## orthorhombic CuSe (Pmmn, orthorhombic)
r²SCAN+rVV10 results
theoretical electronic band gap: 0.0 eV

## orthorhombic Li2GeSe3 (Cmc21, orthorhombic), temperature: 300
DFT (r2SCAN) results
Γ_4ph/Γ_total of heat-carrying phonons at 300 K (r2SCAN, BTE): 19 %
cutoff MFP giving half of the total lattice thermal conductivity at 300 K by the BTE with the r2SCAN meta-GGA: 21.5 nm

## Li3Sr2Cu2N3 (Cmmm), temperature: 300, mass of: Cu, mass: 6.9
Boltzmann equation in PET-MAD, on a structure that the potential relaxed and DFT didn't, with Cu's mass set to 6.9 results
relative coherence contribution to the lattice thermal conductivity at 300 K (BTE, machine-learned potential, mass of one element modified): 3 %
4ph share of the total scattering rate of heat-carrying phonons at 300 K (phonon BTE with an ML potential, mass substitution on one element): 8 %
phonon mean free path at 50% cumulative lattice thermal conductivity at 300 K (BTE, machine-learning potential, one element's mass changed): 17.2 nm

## LaBr3(ClO2)2 (P2/m)
r²SCAN+rVV10 results
atomic volume: 24 Å³/atom